DFT results

compound  functional  result
fcc Al(110) on α-Ge₃N₄(101̄0), fit 2  r²SCAN+rVV10  shortest distance across 1.81 Å; interface dipole -0.286 eV
body-centered tetragonal In(101) on cubic LaMg₂(111), fit 3  r²SCAN+rVV10  shortest distance across 2.87 Å
tetragonal Hf₃Ge₂(110) on monoclinic ScAl₃N₄(010) [wurtzite (11-20)]  r²SCAN+rVV10  shortest distance across 1.98 Å; interface dipole 1.44 eV
Fddd TiGe2(010) on P-3m1 BaMg2P2(10-11), fit 3  r²SCAN+rVV10  shortest distance across 2.48 Å; interface dipole 1.83 eV
tetragonal Nb₅Se₄(100) on rhombohedral RhF₃(101̄4)  r²SCAN+rVV10  shortest distance across 2.02 Å; interface dipole -4.78 eV
orthorhombic NiGe(101) on tetragonal La₂O₂Te(101)  r²SCAN+rVV10  shortest distance across 1.91 Å; interface dipole 2.57 eV
fcc Al(100) on tetragonal K₂HgO₂(110)  r²SCAN+rVV10  shortest distance across 1.70 Å; interface dipole 1.47 eV
WC-type MoP(101̄1) on trigonal AlPO₄(0001)  r²SCAN+rVV10  shortest distance across 1.98 Å; interface dipole -0.908 eV
P63/mmc Ti(0001) on P4/nmm BaZrN2(001), fit 2  r²SCAN+rVV10  shortest distance across 1.97 Å; interface dipole 4.08 eV
orthorhombic SrRuO₃(010) on tetragonal MgAs₄(101)  r²SCAN+rVV10  shortest distance across 2.01 Å; interface dipole 0.176 eV
hexagonal AuSn(0001) on orthorhombic Ag₃PS₄(010)  r²SCAN+rVV10  shortest distance across 2.39 Å; interface dipole -0.369 eV
cubic TmMg(110) on cubic ZnS(110)  r²SCAN+rVV10  shortest distance across 2.75 Å; interface dipole -0.354 eV
P63/mmc Pt2B(0001) on I4/mcm CsN3(100)  r²SCAN+rVV10  shortest distance across 2.13 Å; interface dipole 2.61 eV
Fm-3m Co2MnGe(100) on P-4m2 AlGaAs2(001) [zincblende (100)], fit 3  r²SCAN+rVV10  shortest distance across 2.33 Å; interface dipole -0.468 eV
bcc Ra(100) on rock-salt CdO(100)  r²SCAN+rVV10  shortest distance across 2.72 Å; interface dipole -1.14 eV
cubic TiN(100) on orthorhombic Rb₂PtS₂(011)  r²SCAN+rVV10  shortest distance across 2.90 Å; interface dipole 1.40 eV